Computed values

optB88-vdW//r2SCAN+rVV10 gives the reaction Ru(acac)2(CO)2 → C12H13O6Ru* + H* (by C-H scission, with the H going to the surface's N; Ru(acac)2(CO)2 = bis(acetylacetonato)dicarbonylruthenium) at a full inhibitor layer of bis(dimethylamino)dimethylsilane (bound by SiMe2(NMe2)2 → SiC4H12N* + C2H6N*; 1.1 per nm²), less one molecule per cell, on bare TiN(100) surface (1.78 nm² periodic slab model) (remark: not checked against measurements) an energy of the transition state with respect to the separated reactants of -2.78 eV, an activation energy from the adsorbed state of 1.22 eV, a ΔETS = ETS(with inhibitor) − ETS(without inhibitor), best site on each surface of -0.89 eV and an adsorbed-product state energy with respect to the isolated reactants of -3.02 eV.
transition-state theory on rev-vdW-DF2//r2SCAN+rVV10 gives MoO2Br2 adsorbed on a full inhibitor layer of (dimethylamino)trimethylsilane (bound by SiMe3(NMe2) → SiC5H14N* + ½ H2; 2.0 per nm²) on bare W(110) slab (A = 1.48 nm², P = 10 Pa) (remark: not checked against measurements; with estimated vibrations) a log10 of the equilibrium fractional coverage of the molecular (non-dissociated) precursor state at 400 °C, ignoring its reactions of 0.0.
transition-state theory on rev-vdW-DF2//r2SCAN+rVV10 gives the reaction Ru(EtCp)2 → C14H17Ru* + H* (by C-H scission; Ru(EtCp)2 = bis(ethylcyclopentadienyl)ruthenium) at a full inhibitor layer of octylphosphonic acid (bound by OctPO3H2 → PC8H18O3* + ½ H2; 5.7 per nm²) on bare Ru(0001) slab (A = 1.57 nm², P = 10 Pa) (remark: not checked against measurements; a structure isn't fully relaxed; a surface atom is drawn up, over an unknown barrier; from a constrained structure, not a true saddle; with estimated vibrations) a base-10 logarithm of the unimolecular rate constant from the adsorbed state in s⁻¹ at 250 °C of -106.8.
transition-state theory on r2SCAN+rVV10 gives MoO2Cl2 adsorbed on a full inhibitor layer of octylphosphonic acid (bound by OctPO3H2 → PC8H18O3* + ½ H2; 5.9 per nm²), less one molecule per cell, on bare Mo(110) slab (1.54 nm² periodic slab model) (remark: not checked against measurements; it binds more strongly between the inhibitors; the reference layer relaxed to a lower form; with estimated vibrations) an Arrhenius E_des for intact molecular desorption at 400 °C of 0.73 eV, a log10 of the pre-exponential for desorption of the adsorbed molecule without reaction, in s⁻¹, at 400 °C of 16.4, a log10 of the rate constant for non-dissociative desorption in s⁻¹ at 250 °C of 9.4, a log10 of the rate constant for non-dissociative desorption in s⁻¹ at 400 °C of 11.0 and a log10 of the rate constant for non-dissociative desorption in s⁻¹ at 550 °C of 12.0.
r2SCAN+rVV10 gives the reaction HfCl4 → HfCl3* + Cl* at a full inhibitor layer of 1,2-ethanedithiol (bound by ethanedithiol + OH* → C2H5S2* + H2O; 3.3 per nm²) on a-HfO2 (6.7 OH/nm²) (1.19 nm² periodic slab model) (remark: not checked against measurements; one patch of a glass that a learned potential made) an energy of the transition state with respect to the separated reactants of -0.18 eV, an activation energy from the adsorbed state of 0.96 eV, a ΔETS = ETS(with inhibitor) − ETS(without inhibitor), best site on each surface of 2.09 eV and an adsorbed-product state energy with respect to the isolated reactants of -0.59 eV.
r2SCAN+rVV10 predicts that the reaction N-H* + HfCl4 → N-HfCl3* + HCl at a full inhibitor layer of phenol (bound by phenol → C6H5O* + H*; 1.7 per nm²), less one molecule per cell, on a-Si3N4 slab terminated by NH2 (4.3 nm⁻²) and NH (4.3 nm⁻²) (1.16 nm² periodic slab model) (remark: one patch of a glass that a learned potential made; the slab has a lower form) has a reacting Hf···N separation at the transition state of 2.34 Å, a reacting N···H separation at the transition state of 1.04 Å, a reacting Hf···Cl separation at the transition state of 3.32 Å and a reacting H···Cl separation at the transition state of 2.10 Å.
r2SCAN+rVV10 predicts that the reaction O-[C10H23Si]* + MoCl5 → O-MoCl4* + [C10H23Si]Cl at a full inhibitor layer of (dimethylamino)dimethyl(octyl)silane (bound by SiMe2(nOct)(NMe2) + H* → SiC10H23* + C2H7N; 2.8 per nm²) on a-SiO2 (4.1 OH/nm²) (1.45 nm² periodic slab model) (remark: one patch of a glass that a learned potential made; the slab has a lower form) has a reacting Si···Cl separation at the transition state of 2.49 Å, a reacting Mo···O separation at the transition state of 2.21 Å, a reacting Si···O separation at the transition state of 2.06 Å and a reacting Mo···Cl separation at the transition state of 2.38 Å.
transition-state theory on rev-vdW-DF2//r2SCAN+rVV10 predicts that the reaction Ru(tmm)(CO)3 → Ru(tmm)(CO)2* + CO* (Ru(tmm)(CO)3 = tricarbonyl(trimethylenemethane)ruthenium) at a full inhibitor layer of hexanethiol (bound by HexSH → C6H13S* + ½ H2; 6.1 per nm²) on bare Cu(111) slab (A = 1.48 nm², P = 10 Pa) (remark: not checked against measurements; a surface atom is drawn up, over an unknown barrier; from a constrained structure, not a true saddle; with estimated vibrations) has a base-10 logarithm of the unimolecular rate constant from the adsorbed state in s⁻¹ at 250 °C of -72.0.